1. YNiO3 [Pnma], (001) surface, 7.7 Å film: LDA net magnetization 0.2 μB per atom
2. tetragonal CoIr3 [I4/mmm], (100) face, d_slab = 5.6 Å: r2SCAN net magnetization 0.8 μB per atom
3. rhombohedral V2O3 [R-3]: HSE06 net magnetization 0.8 μB per atom
4. TiRh3, (111) film, about 13 Å thick, with Co for the outermost Rh: r2SCAN (remark: doubtful) net magnetization 0.3 μB per atom